First-principles data

## HfSSe5Sn2 (space group P3m1, #156)
PBEsol+SOC results
m_e*: 0.39 m0

## GaAlN2 (space group P3m1), on the lattice of InAlN2
rSCAN results
m_e*: 0.18 m0